Simulation summary

When the reaction Si-O + HF → Si-F + H-O of one molecule with one Si-O bond in non-crystalline Zn₂SiO₄ (scission of one typical 1.63 Å bond, first shell of attacked Si: 4 O, of departing O: 1 Si + 2 Zn, O-centered angles involving this bond 122° and 129°) is calculated with rev-vdW-DF2 on r2SCAN+rVV10 geometries (remark: not checked against measurements; a learned potential made the glass; other bonds change too; the search is unsure in glasses with a metal; the molecule is no longer intact at the start), the energy of the molecule beside the bond before it reacts (relative to the free gas and the empty glass) is 1.42 eV. We ran r2SCAN on an O atom (bonded to 2 In and 1 Ga; 2.99 Å from the defect) at interstitial H (charge -1; as a hydroxyl; nearest metals Zn at 2.3 Å, In at 2.6 Å, Zn at 2.9 Å, In at 2.9 Å and Ga at 2.9 Å) in InGaZnO₄ (amorphous, low density, 5.53 g/cm³) (remark: not checked against measurements; a learned potential made the glass; metals trap two of the electrons, and in HSE06 such forms are almost never as stable as charge +1; without the cell's charged background, about 0.2 eV higher per unit of positive charge; with the core hole its sign may differ) and found that its initial-state O 1s binding-energy shift (relative to its element's mean in the defect-free film) is 0.01 eV and its initial-state O 1s binding-energy shift (relative to the same atom without the defect) is -0.26 eV. We ran r2SCAN ΔSCF on r2SCAN+rVV10 geometries on a C atom (in CH3Al; bonded to 3 H and Al) of reacted AlMe3 (split into CH3Al (on F) and C2H6 (with no bond to the surface)) on fluorinated monoclinic HfO₂(-111) surface (18.3 F/nm²) (surface coverage 0.76 nm⁻²) (remark: its lab check passed, but had no case like this; the surface is metastable, as it has a lower form; other products may be lower) and found that its core-level C 1s binding energy (from the vacuum level of the adsorbate-free surface, calibrated to one measured line) is 290.85 eV. When the reaction Si-H* + SiHCl3 → Si-Cl* + SiH2Cl2 on (110) face of silicon in which every outermost atom carries one hydrogen atom (1.25 nm² of surface per supercell) is calculated with rev-vdW-DF2//r2SCAN+rVV10 (remark: r2SCAN+rVV10 missed its lab check on barriers), the activation barrier (from the adsorbed state) is 1.78 eV and the transition-state energy (relative to the separated reactants) is 1.49 eV. We ran rev-vdW-DF2 on cyclo[C(CC)CHCH(O)CHCH]_ad → CHCHCH(O)CHCCC_ad on the (10-11) surface of Ru (remark: this method missed its lab check) and found that its activation barrier from the adsorbed reactant is 1.10 eV. We ran transition-state theory on r2SCAN+rVV10 (no better than guessing on published processes) on the initial uptake of MoO2Cl2 after the inhibitor acetylacetone (enol) (100 Pa; a full layer wherever it stays) on bare Mo(110) surface against a hydroxylated ZrO₂(-111) surface of the monoclinic phase, with 4.5 bridging OH per nm² (precursor supplied at 10 Pa) (remark: this method missed its lab check on sticking probabilities; first steps on ideal surfaces, not a film's selectivity; this approach missed its lab check on selectivity; uptake on Mo(110) is rough; uptake on ZrO2 may be too low) and found that its log10 of the uptake rate on Mo(110) over that on ZrO2 (250 °C) is 6.7 and its log10 of the uptake rate on Mo(110) over that on ZrO2 (400 °C) is 5.0. We ran PBE0-D3(BJ)//ωB97X-D3(BJ) on gaseous ZrCl3(OPh) (name: trichloro(phenoxo)zirconium) (remark: not checked against measurements) and found that its vertical ionization energy is 8.85 eV, its adiabatic ionization energy is 8.40 eV, its vertical electron affinity is 0.65 eV, its adiabatic electron affinity is 1.30 eV and its anion vertical detachment energy is 2.16 eV. We ran HSE06-D3//r2SCAN+rVV10 on C₂H₄ on alpha-cristobalite SiO₂(101) bearing 4.9 surface Si-CH₃ groups per nm² (adsorbed as the whole molecule, 0.61 per square nanometre) (remark: not checked against measurements) and found that its adsorption energy (negative if bound) is -0.22 eV. When TiO₂ (α-PbO₂ prototype, 8 f.u.) with 1 Be-for-Ti and 2 Sb-for-Ti substitutions (energetically preferred among sampled configurations, mechanically free) is calculated with r2SCAN+rVV10 (remark: this method missed its lab check; the rutile cell is partly reconstructed; the α-PbO2-type cell is partly reconstructed; these methods wrongly put other TiO2 phases below rutile; the α-PbO2-type cell's phonons weren't tested), the energy relative to the rutile phase is -0.2 meV per formula unit. When SnNb₃S₆ (space group P6₃/mcm) (geometry optimized at the r²SCAN level) is calculated with PBEsol, the product ρλ of resistivity and mean free path (constant mean free path, along a) is 25.5 ×10⁻¹⁶ Ω m², the product ρλ of resistivity and mean free path (constant mean free path, along c) is 453 ×10⁻¹⁶ Ω m² and the product ρλ of resistivity and mean free path (constant mean free path, from the conductivity's mean over directions) is 37.2 ×10⁻¹⁶ Ω m². We ran ωB97M-V//ωB97X-D3(BJ) on the gas-phase dissociative electron attachment e⁻ + ZnMe2(NCMe) → ZnMe(NCMe) + CH3⁻ (NCMe: acetonitrile) (remark: not checked against measurements) and found that its thermochemical threshold energy at 0 K is 3.12 eV. We ran r2SCAN on dissolved Ru in ZrC (zirconium carbide) (space group Fm-3m) (rich conditions defined by equilibrium with the elemental solids or by vacancy formation energies falling to zero, other intermetallic or compound phases disregarded) (remark: this method missed its lab check; this route is in doubt) and found that its equilibrium activation energy of diffusion by Zr vacancies, from its most stable site (Zr-rich) is 10.11 eV and its equilibrium activation energy of diffusion by Zr vacancies, from its most stable site (C-rich) is 8.96 eV.